Calculations on a film of Fm-3m yttrium dihydride (111) on Fm-3m strontium fluoride (111) with r2SCAN+rVV10 (remark: this method failed a lab check: work of separation) yield a work of separation of 0.38 J/m2.
With r2SCAN+rVV10, we obtain for P63mc InN(10-10) on P21/c SrBiO3(011) a work of separation of 1.26 J/m2, a shortest film–substrate distance of 2.14 Å and an interface dipole barrier of 1.59 eV.
Calculations on a F-43m aluminum antimonide (100)/P-4m2 CdZnTe2(001) [zincblende (100)] junction, coincidence cell 4 with r2SCAN+rVV10 (remark: not checked against measurements) yield a ΔE_v (AlSb relative to CdZnTe2) of 0.00 eV and a ΔE_c (AlSb relative to CdZnTe2) of 0.13 eV.
Calculations on a crystalline Ti3HfN4/a-HfSiO4 stack with DFT-r2SCAN (remark: a learned potential made the glass; this method failed its lab check) yield an effective gate work function φ_m,eff of 3.887 eV.
With r2SCAN+rVV10 with HSE06 band edges, we obtain for Pnma trinickel boride (001) on an I41/a strontium molybdate (101) substrate (remark: this method failed a lab check: a barrier's change between two metals on one substrate) an E_c − E_F at the interface of 1.21 eV and an E_F − E_v at the interface of 3.97 eV.
With DFT-HSE06, we obtain for S_Si at the PtSi(001)/Si(001) interface (sheet concentration of 0.84×10¹⁴ atoms/cm²) (remark: another sort of site lies lower; an idealized interface; the same calculation in r2SCAN failed its lab check) an n-SBH shift relative to the undoped interface of -0.41 eV.
With DFT-r2SCAN, we obtain for cadmium selenide (10-10) contacted by nickel monosilicide an interfacial energy σ of 1.51 J/m2.
Calculations on Co solute in Ru with DFT-r2SCAN yield a stacking-fault energy slope of -12.929 mJ/m² per at.%, a γ_SF of the pure metal of 702.062 mJ/m² and a volume change per solute atom of -2.318 Å³.